1. tetragonal Fe-Co-Ni compound Fe3CoNi (#99): hybrid DFT (HSE06) magnetization M 2.2 Bohr magnetons per atom
2. MnNiFe6Co6 (Amm2): DFT (r2SCAN) magnetization M 2.3 Bohr magnetons per atom
3. tetragonal Ba-Mn-Bi compound BaMn2Bi2 (#139), (101)-oriented surface, thickness t = 8.6 Å: HSEsol (remark: not the ground state) magnetization M 1.9 Bohr magnetons per atom
4. orthorhombic manganese tungsten iron boride MnWFeB2 (#65): DFT-PBEsol magnetization M 0.4 Bohr magnetons per atom
5. PtNi2, (010) film, about 11 Å thick: WC magnetization M 0.6 Bohr magnetons per atom
6. FeCo2Pt (P4mm), (110) surface, 7.4 Å film: DFT (r2SCAN) magnetization M 1.8 Bohr magnetons per atom
7. Ir-Ni compound IrNi4, slab model of the (100) surface, approximately 8 Å thick, {310} in cubic notation: DFT (r2SCAN) magnetization M 0.8 Bohr magnetons per atom
8. tetragonal Ti-Cr-Ru compound Ti3CrRu4 (#123), (110)-oriented surface, thickness t = 4.3 Å: DFT-PBEsol magnetization M 0.1 Bohr magnetons per atom
9. trigonal chromium palladium telluride Cr2PdTe6 (#162), atomically thin sheet, 2-layer stack: rVV10 magnetization M 0.6 Bohr magnetons per atom
10. rhombohedral Mn-Ir-Al compound MnIr2Al4 (#166), (0001)-oriented surface, thickness t = 6.7 Å: rev-vdW-DF2 (remark: doubtful) magnetization M 0.4 Bohr magnetons per atom
11. orthorhombic barium lead vanadium oxide Ba3PbV2O8 (#38): DFT (r2SCAN) magnetization M 0.1 Bohr magnetons per atom
12. tetragonal Mn2FePdCoNi (#107): DFT (r2SCAN) magnetization M 2.3 Bohr magnetons per atom
13. orthorhombic potassium strontium ruthenium oxide KSr2RuO5 (#71), (010)-oriented surface, thickness t = 12.2 Å: hybrid DFT (HSE06) (remark: not the ground state) magnetization M 0.3 Bohr magnetons per atom
14. orthorhombic Mn-Al compound MnAl3 (#69): hybrid DFT (HSE06) magnetization M 0.9 Bohr magnetons per atom
15. tetragonal Mn-Fe-Al compound MnFe4Al3 (#123), (110)-oriented surface, thickness t = 7.9 Å: DFT (r2SCAN) magnetization M 1.7 Bohr magnetons per atom
16. cubic Ti-Nb-V compound TiNb2V (#216), (110)-oriented surface, thickness t = 9.0 Å: DFT-PBEsol magnetization M 0.2 Bohr magnetons per atom
17. monoclinic Co-Pd-Pt compound Co4PdPt3 (#8): DFT-PBEsol magnetization M 1.1 Bohr magnetons per atom
18. Fe2IrAl3 (P4/mmm), (110) surface, 4.1 Å film: PBEsol+SOC magnetization M 0.7 Bohr magnetons per atom
19. monoclinic MnGeCl4 (#12), atomically thin sheet, 1L: MS0 magnetization M 0.8 Bohr magnetons per atom
20. rhombohedral NiGaSi2O6 (#146): DFT-PBEsol magnetization M 0.1 Bohr magnetons per atom
21. trigonal erbium oxyselenide (#164): MS-PBEl magnetization M 1.2 Bohr magnetons per atom
22. cubic tantalum manganese germanide TaMn2Ge (#225), (110)-oriented surface, thickness t = 4.2 Å: DFT (r2SCAN) magnetization M 1.3 Bohr magnetons per atom
23. orthorhombic Fe-Ag-Pt-Ni compound Fe5Ag2Pt2Ni (#25): hybrid DFT (HSE06) magnetization M 1.7 Bohr magnetons per atom
24. triclinic GeCr2VSe2S4 (#1): BEEF-vdW magnetization M 0.7 Bohr magnetons per atom
25. orthorhombic Co-Pt-Cu compound Co5Pt6Cu (#65), (010)-oriented surface, thickness t = 5.7 Å: DFT (r2SCAN) magnetization M 1.1 Bohr magnetons per atom
26. rhombohedral Fe-Co-Ni compound Fe3Co2Ni2 (#160), (11-20)-oriented surface, thickness t = 6.2 Å: DFT (LDA) magnetization M 1.9 Bohr magnetons per atom
27. orthorhombic Co-Ni-Cu compound Co6Ni3Cu (#38), (010)-oriented surface, thickness t = 12.3 Å: HSEsol magnetization M 1.4 Bohr magnetons per atom
28. cubic potassium rubidium rhenium bromide KRbReBr6 (#216): DFT-PBEsol (remark: not the ground state) magnetization M 0.3 Bohr magnetons per atom
29. Cs2MoOCl5 (I4mm), (100) surface, 3.6 Å film: r2SCAN+D3(BJ) magnetization M 0.1 Bohr magnetons per atom
30. FeCo4Ni8 (C2/m), (100) surface, 3.9 Å film: DFT (r2SCAN) magnetization M 1.3 Bohr magnetons per atom
31. CoAg2Cu2 (Fmmm): TM magnetization M 0.3 Bohr magnetons per atom
32. rhombohedral Fe-Ni compound Fe3Ni (#166), (0001)-oriented surface, thickness t = 6.5 Å: r2SCAN+rVV10 magnetization M 2.4 Bohr magnetons per atom